Simulation summary

At the vdW-DF3-opt1 level, orthorhombic Ir$_6$GaAl$_5$ in Cmmm (on the lattice of Co6GaAl5) shows a density of electronic states g(E) within roughly 0.4 eV on either side of the Fermi level of 0.247 states/eV per atom.